First-principles data

Within r²SCAN+rVV10 with HSE06 band edges, cadmium replacing germanium (CdGe) in α-GeSe (Pnma) (remark: a charge may not be stable) is found to have a lowest thermodynamically stable charge state of -2 e.

Within DFT-HSE06, interstitial chlorine ($\mathrm{Cl_{i}}$) in CdMg$_3$Te$_4$ (P-43m) (alloy with an ordered atomic arrangement) (remark: a lower state may be missing; a further charge may be stable; this method missed its lab check) is found to have a lowest thermodynamically stable charge state of -1 e.

Gold replacing aluminum (AuAl) in Al$_3$InP$_4$ (P-43m) (alloy with an ordered atomic arrangement) was studied in r²SCAN with HSE06 band edges, where its lowest thermodynamically stable charge state equals -2 e.

Vanadium replacing indium in Al$_3$InAs$_4$ (P-43m) (alloy with an ordered atomic arrangement) was studied in r²SCAN with HSE06 band edges (remark: this method missed its lab check), where its lowest thermodynamically stable charge state equals -1 e.

Within r²SCAN with HSE06 band edges, interstitial Mn in hexagonal La2O3 (P-3m1) (remark: a lower state may be missing; a charge may not be stable; a further charge may be stable) is found to have a lowest thermodynamically stable charge state of -5 e.

Within DD-RSH-CAM, titanium replacing aluminum (TiAl) in Al$_8$SbAs$_7$ (F-43m) (ordered alloy, 16e Wyckoff site, 4-fold As coordination, average bond length 2.48 Å) (remark: this method missed its lab check) is found to have a lowest thermodynamically stable charge state of -1 e.

Within r²SCAN with HSE06 band edges, interstitial silicon ($\mathrm{Si_{i}}$) in AlGa$_7$As$_8$ (F-43m) (alloy with an ordered atomic arrangement) (remark: a further charge may be stable; a lower state may be missing) is found to have a lowest thermodynamically stable charge state of 0.00 e.

Vanadium replacing titanium in rhombohedral TiBaO$_3$ (R3m) was studied in DFT-HSE06 (remark: the carriers may be the host's own; a charge may not be stable; this method missed its lab check), where its lowest thermodynamically stable charge state equals -3 e.